At the DFT (PBEsol) level, orthorhombic ordered Ge<sub>0.8</sub>Si<sub>0.2</sub> (space group Imma) (ε<sub>biax</sub> = -3% in the (001) plane) shows an average of the two in-plane principal stresses (tension taken as positive) of -4.579 GPa.

According to DFT-LDA, cubic BaSrTi<sub>2</sub>O<sub>6</sub> (BST50) (space group Fm-3m) (ε<sub>biax</sub> = -1.5% in the (001) plane) has an average of the two in-plane principal stresses (tension taken as positive) of -6.550 GPa.

At the DFT (PBEsol) level, theta-alumina (ε<sub>biax</sub> = +3% in the (001) plane) shows an average of the two in-plane principal stresses (tension taken as positive) of 11.37 GPa.

At the DFT (PBE) level, Ge3Si3N8 (space group Pm) (+3% biaxial strain in the (100) plane) shows an average of the two in-plane principal stresses (tension taken as positive) of 10.29 GPa.

According to DFT (PBE), orthorhombic Tl-2201 (space group Cmce) (ε<sub>biax</sub> = -1.6% in the (001) plane) (remark: doubtful) has an average of the two in-plane principal stresses (tension taken as positive) of -2.218 GPa.

At the DFT (PBEsol) level, rhombohedral CoO (cobalt(II) oxide) (space group R3m) (ε<sub>biax</sub> = -3% in the (0001) plane) shows an average of the two in-plane principal stresses (tension taken as positive) of -5.932 GPa.

At the DFT (PBEsol) level, monoclinic BiInAu<sub>3</sub> (space group P2/m) (ε<sub>biax</sub> = -1% in the (001) plane) shows an average of the two in-plane principal stresses (tension taken as positive) of -0.721 GPa.

According to DFT (PBEsol), trigonal ordered Si<sub>0.5</sub>Ge<sub>0.5</sub> (space group P3m1) (ε<sub>biax</sub> = +3% in the (11-20) plane) has an average of the two in-plane principal stresses (tension taken as positive) of 5.033 GPa.

At the DFT (PBEsol) level, cubic Laves phase PbAu<sub>2</sub> (biaxially strained by +1.6% in the (001) plane, cell otherwise fixed) shows an average of the two in-plane principal stresses (tension taken as positive) of 3.388 GPa.

According to DFT (PBE), tetragonal Ti<sub>4</sub>Ca<sub>2</sub>SrBaO<sub>12</sub> (space group I4/mmm) (biaxially strained by +3% in the (001) plane, cell otherwise fixed) has an average of the two in-plane principal stresses (tension taken as positive) of 10.27 GPa.

At the DFT (PBE) level, monoclinic GeSi<sub>2</sub>N<sub>4</sub> (space group Pm) (ε<sub>biax</sub> = -1.6% in the (100) plane) shows an average of the two in-plane principal stresses (tension taken as positive) of -6.675 GPa.

At the DFT (r2SCAN) level, tetragonal Sn<sub>2</sub>LaKO<sub>6</sub> (space group P4/mmm) (ε<sub>biax</sub> = +2.4% in the (001) plane) shows an average of the two in-plane principal stresses (tension taken as positive) of 7.207 GPa.

At the DFT (PBEsol) level, Ca3In2As4 (space group Pnnm) (+3% biaxial strain in the (010) plane, other dimensions held) shows an average of the two in-plane principal stresses (tension taken as positive) of 3.062 GPa.

At the DFT-LDA level, PtBi2 (space group P31m) (-3% biaxial strain in the (0001) plane) shows an average of the two in-plane principal stresses (tension taken as positive) of -3.807 GPa.

According to SevenNet-0 (machine-learned potential), monoclinic Sn<sub>3</sub>Si<sub>4</sub>C<sub>5</sub>Ge<sub>2</sub> (space group Cm) (ε<sub>biax</sub> = -1.6% in the (001) plane) has an average of the two in-plane principal stresses (tension taken as positive) of -2.503 GPa.

According to DFT-LDA, Au3Ag3Sn2 (space group Amm2) (-1.2% biaxial strain in the (001) plane) has an average of the two in-plane principal stresses (tension taken as positive) of -1.160 GPa.

At the DFT (PBEsol) level, monoclinic ordered Hf<sub>0.5</sub>Zr<sub>0.5</sub>O<sub>2</sub> (space group P2<sub>1</sub>/c) (ε<sub>biax</sub> = +3% in the (001) plane) shows an average of the two in-plane principal stresses (tension taken as positive) of 9.287 GPa.

According to DFT-LDA, trigonal Ta<sub>2</sub>Zn<sub>4</sub>O<sub>9</sub> (space group P-3c1) (ε<sub>biax</sub> = +3% in the (10-10) plane) has an average of the two in-plane principal stresses (tension taken as positive) of 7.531 GPa.

According to DFT (PBE), 3R-copper indium oxide (biaxially strained by +2% in the (0001) plane, cell otherwise fixed) (remark: doubtful) has an average of the two in-plane principal stresses (tension taken as positive) of 4.290 GPa.

According to revPBE, CsSnI2Br (space group P4/mmm) (+1.6% biaxial strain in the (001) plane) has an average of the two in-plane principal stresses (tension taken as positive) of 0.550 GPa.

At the DFT (PBEsol) level, Cs6AuCuO2 (space group P-6m2) (+0.5% biaxial strain in the (0001) plane) (remark: doubtful) shows an average of the two in-plane principal stresses (tension taken as positive) of 0.161 GPa.

At the DFT (PBE) level, LaCuOSe (space group P4/nmm) (+2% biaxial strain in the (110) plane, other dimensions held) (remark: doubtful) shows an average of the two in-plane principal stresses (tension taken as positive) of 2.903 GPa.

According to DFT (PBEsol), Sc4InN5 (space group R-3m) (+3% biaxial strain in the (0001) plane, other dimensions held) has an average of the two in-plane principal stresses (tension taken as positive) of 13.76 GPa.

According to DFT (PBEsol), rhombohedral ordered Mg<sub>0.75</sub>Zn<sub>0.25</sub>O (space group R-3m) (ε<sub>biax</sub> = -0.75% in the (10-10) plane) (remark: doubtful) has an average of the two in-plane principal stresses (tension taken as positive) of -2.611 GPa.

According to DFT-LDA, rhombohedral ordered Sn<sub>0.2</sub>Si<sub>0.8</sub>C (space group R3m) (ε<sub>biax</sub> = +2% in the (10-10) plane) has an average of the two in-plane principal stresses (tension taken as positive) of 9.215 GPa.

At the DFT (PBE) level, cubic PtV<sub>6</sub>Si (space group Pm-3) (ε<sub>biax</sub> = -2.25% in the (001) plane) shows an average of the two in-plane principal stresses (tension taken as positive) of -9.737 GPa.

According to DFT (PBE), α-Si3N4 (space group P31c) (+1.5% biaxial strain in the (0001) plane) has an average of the two in-plane principal stresses (tension taken as positive) of 6.887 GPa.

At the DFT (PBEsol) level, IrO2 (space group P42/mnm) (-0.75% biaxial strain in the (001) plane) (remark: doubtful) shows an average of the two in-plane principal stresses (tension taken as positive) of -3.749 GPa.

According to DFT (PBE), orthorhombic Cu<sub>3</sub>Rh (space group Cmmm) (biaxially strained by +1.5% in the (001) plane, cell otherwise fixed) (remark: doubtful) has an average of the two in-plane principal stresses (tension taken as positive) of 5.707 GPa.

At the DFT (PBEsol) level, monoclinic Ge<sub>2</sub>Sb<sub>2</sub>SeTe<sub>4</sub> (space group Cm) (ε<sub>biax</sub> = -3% in the (010) plane) shows an average of the two in-plane principal stresses (tension taken as positive) of -3.348 GPa.

At the DFT (PBE) level, Bi2RuFeO6 (space group R3) (+3% biaxial strain in the (0001) plane) (remark: doubtful) shows an average of the two in-plane principal stresses (tension taken as positive) of 6.336 GPa.

According to DFT (PBE), phenacite-type germanium nitride (biaxially strained by +2% in the (0001) plane, cell otherwise fixed) has an average of the two in-plane principal stresses (tension taken as positive) of 7.990 GPa.